With r2SCAN meta-GGA, we obtain for calcium ferrite (CaFe2O4) a shear modulus of 92 GPa and a Young's modulus of 235 GPa.
Calculations on a (11-1)-oriented surface of CaYAlSiO6 in No. 7 with r2SCAN meta-GGA yield a surface energy of 1.4 J/m2.
With r2SCAN+rVV10, we obtain for Cu2CdSiTe2Se2 in No. 5 a change of the mean refractive index with pressure of -11.20 10⁻³ per GPa, a largest stress-optic coefficient of 55.2 per TPa, a largest acousto-optic figure of merit for longitudinal sound of 38.43 10⁻¹⁵ s³/kg and a largest Brillouin figure n⁷p²/ρv of 181.2 10⁻⁹ m² s/kg.
With r2SCAN meta-GGA, we obtain for Sr2Ta2O7 in No. 12 a formation energy of -3.2 eV/atom.
With r2SCAN, with HSE06's ε∞, we obtain for Ca3NbO6 in Cmc21 a largest coupling of a longitudinal thickness vibration of 0.2 %, a largest longitudinal piezoelectric voltage coefficient of 26.1 mV m/N, a largest harvesting figure e31,f²/ε of 0.7 GPa and a largest coupling of a shear thickness vibration of 1.6 %.
With r2SCAN meta-GGA, we obtain for Cu2InAlSeS3 in P1 a lattice thermal conductivity along a at 300 K by the Boltzmann equation in r2SCAN of 5.80 W/(m K), a lattice thermal conductivity along b at 300 K by the Boltzmann equation in r2SCAN of 5.54 W/(m K), a lattice thermal conductivity along c at 300 K by the Boltzmann equation in r2SCAN of 5.60 W/(m K), a free path beyond which half of the heat is carried at 300 K by the Boltzmann equation in r2SCAN of 170.7 nm, a mean lattice thermal conductivity with one isotope of each element at 300 K by the Boltzmann equation in r2SCAN of 5.67 W/(m K) and a share of the heat-carrying phonons' scattering that is by four-phonon collisions at 300 K by the Boltzmann equation in r2SCAN of 13.0 %.
With r2SCAN+rVV10, we obtain for BaHoAgSe3 in Cmcm (remark: 4f moments left out) a magnetic moment of 0.0 μB/atom.
Calculations on the (100) surface of Na2MgSiO4 in Pc with r2SCAN meta-GGA (remark: may be polar) yield a surface energy of 1.1 J/m2.
Calculations on CaFe3Al9 in No. 12 with Meep, on r2SCAN yield a wire-grid extinction ratio at 193 nm of 13.8 dB and a wire-grid transmittance at 193 nm of 32 %.
Calculations on Y3Te4 in Cmmm with the bands' velocities (r2SCAN, with PBEsol's spin-orbit correction) yield a plasma energy in r2SCAN, with any correction for spin-orbit coupling of 3.23 eV.
With HSE06 hybrid DFT, we obtain for Cu3AsSe2S2 in Pmn21 a calculated band gap of 0.4 eV.
Calculations on Ti3SnO8 in Cmmm with PBE0 yield an electronic permittivity of 5.34, a lowest optical vibration at Γ of -61 cm⁻¹ and a highest vibration at Γ, with the longitudinal shift of 826 cm⁻¹.